We ran DFT-r2SCAN on MoCo$_{8}$ (I4/mmm) (remark: doubtful) and found that its bulk elastic modulus is 197 GPa.